crystal & symmetry & system & theory & remark & log10 of the vacancies per host atom needed to trap half of the S (100 °C) & log10 of the vacancies per host atom needed to trap half of the S (400 °C) & log10 of the vacancies per host atom needed to trap half of the S (800 °C) \\
\hline
TiAlN$_2$ & I4$_1$/amd & sulfur trapped by the aluminum vacancy & PBEsol on rescaled r2SCAN geometries & not checked against measurements; the small cell strains the interstitial, raising its energy; the lone vacancy reconstructs, with one Ti atom moved from its own site to a site of Al & -19.7 & -11.0 & -6.9 \\
MoN & Pnma & sulfur trapped by the molybdenum vacancy & RPBE on rescaled r2SCAN geometries & not checked against measurements; the small cell strains the interstitial, raising its energy & -17.3 & -9.8 & -6.2 \\